First-principles data

Crystal	System	Functional	Remark	Nuclear quadrupole coupling constant (NQCC) of gallium-69 [MHz]	Quadrupolar asymmetry parameter ηQ	∫(ρ↑ − ρ↓) dV over the atom's Voronoi cell [electrons]	Integrated s spin density inside the atomic PAW sphere [electrons]	PAW-sphere p spin population of the atom [electrons]	Nd↑ − Nd↓ in the atom's PAW sphere [electrons]
wurtzite gallium mononitride	interstitial F atom adjacent to O replacing N, charge +1, spin 1/2, about C1 symmetry, nucleus: Ga with 4 N at 1.94 Å, 1.94 Å from the atom with the most spin	HSE06 hybrid DFT	this charge is never the stable one	15.4	0.66	-0.007	-0.005	-0.011	0.005